First-principles data

Calculations on a surface Al atom (bonded to 3 N, and to C of the adsorbate; 1.8 Å below the adsorbate-free surface's top heavy atom) beside intact adsorbed CO on (0001)-oriented AlN with three-quarters of a monolayer of fluorine atoms, referenced to the topmost aluminum layer (at a coverage of 1.00/nm²) with r²SCAN ΔSCF on r²SCAN+rVV10 geometries (remark: its lab check passed, but had no case like this; the slab has an unscreened polarization field; the slab's own field lowers the top's lines by roughly 0.55 eV against the substrate's; its calibration, in a metal, may not carry over; a bond of the surface opens) yield a binding energy E_b of the aluminum 2p3/2 level with respect to the vacuum level of the surface without adsorbates (calibrated to one measured line) of 80.51 eV.

Calculations on a surface Al atom (bonded to 6 Al, and to C of the adsorbate; 0.5 Å above the adsorbate-free surface's top heavy atom) beside the adsorbed product of the step Pt(MeCp)Me3 → Pt(MeCp)Me2* + Me* on bare Al(111) (coverage 0.91 per nm²) with PBEsol ΔSCF on r²SCAN+rVV10 geometries (remark: its lab check passed, but had no case like this; the product may have lower forms) yield an Al 2p3/2 core-level binding energy relative to E_F (calibrated against one experimental peak) of 72.60 eV and an Al 2p3/2 binding energy shift relative to the substrate peak of -0.04 eV.